DFT results

ordered Ga0.25Al0.75P (P-43m, No. 215), point defect Ca_Ga, alloy with an ordered atomic arrangement by r2SCAN meta-GGA → Bader charge on Ca for defect charge state q = -1 1.42 e
ordered Ga0.5Al0.5Sb (P-4m2, No. 115), point defect Ca_Ga, alloy with an ordered atomic arrangement by r2SCAN+rVV10 → Bader charge on Ca for defect charge state q = -1 1.38 e